Calculated properties

- (1 1 1)-oriented HoFe4Al8 surface (space group I4/mmm): DFT-r2SCAN specific surface energy 1.8 J/m^2
- CuSCN (space group P63mc): DFT-r2SCAN E_f 0.1 eV/atom
- NiCuSi2 (space group Cmcm): DFT-r2SCAN theoretical density 5.89 g/cc, E_compound − E_competing phases 15 meV/atom, energy of cohesion 4.74 eV/atom, electronic density of states at the Fermi level N(EF) 0.24 per eV per atom
- AuSiNS (space group C2/c): r2SCAN+rVV10 theoretical density 6.68 g/cc, E_compound − E_competing phases 97 meV/atom, energy of cohesion 4.78 eV/atom
- CaSnP2 (space group I-42d): DFT-HSE06 calculated E_gap 1.9 eV
- Cs2Ag4CdFe6F26 (space group Cm): r2SCAN, by a search for non-collinear orders total magnetic moment allowing for noncollinear order 0.00 μB per formula unit
- Sr5GeP2 (space group I-4): DFT-r2SCAN (remark: the magnetic order is undecided) net magnetic moment μ 0.0 Bohr magnetons per atom
- Fe2Ru3RhSn2 (space group I-42d): DFT-r2SCAN E_f -0.2 eV/atom
- NaAlTe2 (space group I-42d): AFQMC on cohesion (with the RPA's size correction) auxiliary-field QMC cohesive energy E_coh 3.19 eV/atom, correlation share of E_coh 37 %
- Cu2SnTaTe5 (space group P2/c): r2SCAN+rVV10 E_f -0.2 eV/atom
- AgZrNS (space group Pmn21): DFT-r2SCAN shear modulus G 45 GPa, Young's modulus 118 GPa
- Zr2WN4 (space group Cmmm): DFT-r2SCAN (remark: the magnetic order is undecided) largest atom-resolved magnetic moment 0.12 μB, magnetization 0.04 T, magnitude of the spin polarisation P at the Fermi energy 11 %
- PtAg (space group P63/mmc): DFT-r2SCAN net magnetic moment μ 0.0 Bohr magnetons per atom
- Zr2TaFe6 (space group P-3m1): DFT-r2SCAN net magnetic moment μ 1.2 Bohr magnetons per atom
- TlPm4Se3 (space group I4/mmm): r2SCAN+rVV10 incompressibility 73 GPa
- MnGaN2 (space group I-42d): DFT-r2SCAN (remark: the magnetic order is undecided) net magnetic moment μ 0.0 Bohr magnetons per atom